When the (011) surface of orthorhombic Fe3B (Pnma) is calculated with r2SCAN, the work function is 4.2 eV.
When TlHClF (Ima2) is calculated with BSE on r2SCAN, the linear dichroism of the Cl K edge is 0.10 Mb and the depth of the Cl K edge's first peak under the conduction band by the Bethe-Salpeter equation is -0.3 eV.